Relaxed structures from a DFT study of the fcc Cu(111) / 12 B atoms per nm² / fcc Cu(111) junction

They can include metastable forms and reference structures, such as a clean host or a free molecule. Learned potentials proposed many of the starting structures, and made any amorphous part.

One of the parted halves (Cu60), relaxed in r2SCAN with the first 24 atoms held:
60
Lattice="8.7585 0 0 -4.3793 7.5851 0 0 0 34" pbc="T T F"
Cu 2.92 0 6.5
Cu 7.299 0 6.5
Cu 0.73 1.264 6.5
Cu 5.109 1.264 6.5
Cu -1.46 2.528 6.5
Cu 2.92 2.528 6.5
Cu 0.73 3.793 6.5
Cu 5.109 3.793 6.5
Cu -1.46 5.057 6.5
Cu 2.92 5.057 6.5
Cu -3.649 6.321 6.5
Cu 0.73 6.321 6.5
Cu 1.46 0 8.564
Cu 5.839 0 8.564
Cu -0.73 1.264 8.564
Cu 3.649 1.264 8.564
Cu 1.46 2.528 8.564
Cu 5.839 2.528 8.564
Cu -0.73 3.793 8.564
Cu 3.649 3.793 8.564
Cu -2.92 5.057 8.564
Cu 1.46 5.057 8.564
Cu -0.73 6.321 8.564
Cu 3.649 6.321 8.564
Cu 0.006 0 10.623
Cu 4.385 0 10.623
Cu 2.195 1.264 10.622
Cu 6.575 1.264 10.622
Cu 0.005 2.528 10.623
Cu 4.385 2.529 10.622
Cu -2.184 3.793 10.623
Cu 2.195 3.792 10.622
Cu 0.006 5.057 10.622
Cu 4.385 5.057 10.622
Cu -2.184 6.321 10.622
Cu 2.195 6.321 10.622
Cu 2.931 0.001 12.681
Cu 7.31 0 12.682
Cu 0.741 1.264 12.682
Cu 5.121 1.265 12.681
Cu -1.448 2.528 12.682
Cu 2.931 2.529 12.681
Cu 0.741 3.793 12.682
Cu 5.121 3.793 12.681
Cu -1.448 5.057 12.682
Cu 2.931 5.057 12.681
Cu -3.638 6.321 12.682
Cu 0.742 6.321 12.681
Cu 1.465 0 14.727
Cu 5.845 0.001 14.726
Cu -0.724 1.264 14.728
Cu 3.656 1.265 14.725
Cu 1.464 2.529 14.726
Cu 5.846 2.529 14.728
Cu -0.725 3.793 14.728
Cu 3.657 3.793 14.725
Cu -2.914 5.057 14.728
Cu 1.465 5.057 14.726
Cu -0.725 6.321 14.726
Cu 3.655 6.321 14.727

One of the parted halves (B8Cu68), relaxed in r2SCAN with the first 24 atoms held:
76
Lattice="8.7585 0 0 -4.3793 7.5851 0 0 0 34" pbc="T T F"
Cu 2.881 0.02 25.145
Cu 7.26 0.02 25.145
Cu 0.691 1.284 25.145
Cu 5.071 1.284 25.145
Cu 2.881 2.549 25.145
Cu 7.26 2.549 25.145
Cu 0.691 3.813 25.145
Cu 5.071 3.813 25.145
Cu -1.498 5.077 25.145
Cu 2.881 5.077 25.145
Cu 0.691 6.341 25.145
Cu 5.071 6.341 25.145
Cu 1.421 0.02 27.209
Cu 5.8 0.02 27.209
Cu 3.611 1.284 27.209
Cu 7.99 1.284 27.209
Cu 1.421 2.549 27.209
Cu 5.8 2.549 27.209
Cu -0.768 3.813 27.209
Cu 3.611 3.813 27.209
Cu 1.421 5.077 27.209
Cu 5.8 5.077 27.209
Cu -0.768 6.341 27.209
Cu 3.611 6.341 27.209
B 0.271 7.056 16.586
B 5.569 0.884 16.772
Cu 1.85 1.196 16.832
B 6.49 2.341 16.787
Cu 4.466 2.768 16.794
Cu -2.268 4.385 16.823
Cu 2.213 6.524 16.814
B -1.353 6.832 16.838
Cu -0.203 2.665 16.865
Cu 2.137 3.773 16.891
Cu 0.097 5.102 16.868
Cu 4.226 5.224 16.914
B 7.362 0.937 16.995
B -2.996 6.654 16.956
B 4.314 7.494 17.094
B 3.847 0.83 17.16
Cu 2.889 2.49 18.842
Cu 5.082 1.283 18.949
Cu 7.191 2.58 18.947
Cu 0.678 3.799 18.935
Cu 2.835 5.066 18.945
Cu 7.282 0.023 19.003
Cu 0.636 1.292 18.975
Cu 5.051 3.867 18.965
Cu -1.475 5.098 19.021
Cu 0.699 6.352 18.986
Cu 5.078 6.364 19.007
Cu -1.498 7.576 18.956
Cu 1.41 0.032 21.043
Cu 5.79 0.032 21.033
Cu 3.598 1.289 20.995
Cu 7.974 1.295 21.041
Cu 1.42 2.55 20.978
Cu 5.782 2.559 21.018
Cu -0.776 3.807 21.023
Cu 3.586 3.807 20.979
Cu 1.4 5.076 21.017
Cu 5.787 5.081 21.039
Cu 3.592 6.334 21.039
Cu -0.782 6.355 21.053
Cu 4.332 0.028 23.094
Cu 8.711 0.02 23.093
Cu 2.148 1.291 23.083
Cu 6.525 1.286 23.095
Cu -0.035 2.551 23.085
Cu 4.331 2.55 23.074
Cu 2.147 3.812 23.075
Cu 6.527 3.811 23.09
Cu -0.046 5.077 23.091
Cu 4.33 5.068 23.086
Cu -2.239 6.34 23.101
Cu 2.138 6.342 23.093

One of the parted halves (B8Cu68), relaxed in r2SCAN with the first 24 atoms held:
76
Lattice="8.7585 0 0 -4.3793 7.5851 0 0 0 34" pbc="T T F"
Cu 2.92 0 6.5
Cu 7.299 0 6.5
Cu 0.73 1.264 6.5
Cu 5.109 1.264 6.5
Cu -1.46 2.528 6.5
Cu 2.92 2.528 6.5
Cu 0.73 3.793 6.5
Cu 5.109 3.793 6.5
Cu -1.46 5.057 6.5
Cu 2.92 5.057 6.5
Cu -3.649 6.321 6.5
Cu 0.73 6.321 6.5
Cu 1.46 0 8.564
Cu 5.839 0 8.564
Cu -0.73 1.264 8.564
Cu 3.649 1.264 8.564
Cu 1.46 2.528 8.564
Cu 5.839 2.528 8.564
Cu -0.73 3.793 8.564
Cu 3.649 3.793 8.564
Cu -2.92 5.057 8.564
Cu 1.46 5.057 8.564
Cu -0.73 6.321 8.564
Cu 3.649 6.321 8.564
Cu 8.754 0.002 10.611
Cu 2.198 1.255 10.623
Cu 6.569 1.267 10.619
Cu 0.013 2.531 10.612
Cu 4.386 2.519 10.622
Cu -2.18 3.802 10.615
Cu 2.198 3.786 10.616
Cu 0.011 5.063 10.638
Cu 4.378 5.052 10.606
Cu -2.182 6.321 10.624
Cu 2.186 6.316 10.626
Cu 0.006 7.578 10.642
Cu 5.1 6.313 12.643
Cu 0.731 1.254 12.678
Cu 5.121 1.261 12.713
Cu -1.434 2.542 12.656
Cu 2.933 2.516 12.686
Cu 0.759 3.789 12.687
Cu 5.127 3.799 12.661
Cu 2.927 5.047 12.683
Cu -1.428 5.068 12.702
Cu -1.454 7.572 12.718
Cu 2.903 7.575 12.674
Cu 0.74 6.326 12.764
Cu 7.974 1.238 14.691
Cu 1.456 2.479 14.734
Cu 5.904 2.598 14.699
Cu -0.652 3.794 14.734
Cu 3.691 3.774 14.712
Cu -2.879 5.087 14.697
Cu 3.623 6.309 14.729
Cu -3.004 7.539 14.712
Cu 3.623 1.277 14.763
Cu 1.52 5.013 14.789
Cu 5.803 0.029 14.854
Cu -0.727 6.326 14.877
B 4.14 0.38 16.652
B 7.585 0.478 16.734
B 6.736 1.921 16.687
B -2.723 6.3 16.73
B 4.575 7.109 16.667
Cu 2.157 0.89 16.835
Cu 0.024 2.281 16.803
Cu 4.677 2.366 16.82
Cu 2.373 3.439 16.768
Cu -2.024 3.991 16.809
Cu 4.476 4.876 16.751
B 5.84 0.464 17.032
Cu 0.31 4.704 16.953
Cu 2.443 6.105 16.972
B -1.111 6.462 17.046
B 0.525 6.637 17.275

One of the parted halves (Cu60), relaxed in r2SCAN with the first 24 atoms held:
60
Lattice="8.7585 0 0 -4.3793 7.5851 0 0 0 34" pbc="T T F"
Cu 2.881 0.02 25.145
Cu 7.26 0.02 25.145
Cu 0.691 1.284 25.145
Cu 5.071 1.284 25.145
Cu 2.881 2.549 25.145
Cu 7.26 2.549 25.145
Cu 0.691 3.813 25.145
Cu 5.071 3.813 25.145
Cu -1.498 5.077 25.145
Cu 2.881 5.077 25.145
Cu 0.691 6.341 25.145
Cu 5.071 6.341 25.145
Cu 1.421 0.02 27.209
Cu 5.8 0.02 27.209
Cu 3.611 1.284 27.209
Cu 7.99 1.284 27.209
Cu 1.421 2.549 27.209
Cu 5.8 2.549 27.209
Cu -0.768 3.813 27.209
Cu 3.611 3.813 27.209
Cu 1.421 5.077 27.209
Cu 5.8 5.077 27.209
Cu -0.768 6.341 27.209
Cu 3.611 6.341 27.209
Cu 2.878 0.021 18.983
Cu 7.258 0.021 18.983
Cu 0.69 1.285 18.982
Cu 5.069 1.285 18.984
Cu 2.879 2.55 18.982
Cu 7.259 2.55 18.982
Cu 0.689 3.814 18.982
Cu 5.069 3.813 18.983
Cu -1.501 5.078 18.983
Cu 2.878 5.078 18.982
Cu 0.688 6.342 18.983
Cu 5.068 6.342 18.983
Cu 1.412 0.021 21.028
Cu 5.792 0.02 21.028
Cu 3.602 1.285 21.028
Cu 7.982 1.286 21.028
Cu 1.413 2.549 21.028
Cu 5.792 2.549 21.028
Cu -0.776 3.814 21.028
Cu 3.602 3.814 21.028
Cu 1.413 5.078 21.028
Cu 5.792 5.077 21.028
Cu -0.777 6.342 21.028
Cu 3.602 6.342 21.028
Cu 4.337 0.02 23.087
Cu 8.715 0.021 23.087
Cu 2.147 1.285 23.087
Cu 6.526 1.285 23.087
Cu -0.042 2.549 23.087
Cu 4.337 2.549 23.087
Cu 2.147 3.813 23.087
Cu 6.526 3.813 23.087
Cu -0.043 5.077 23.087
Cu 4.336 5.077 23.087
Cu -2.233 6.342 23.087
Cu 2.147 6.341 23.087
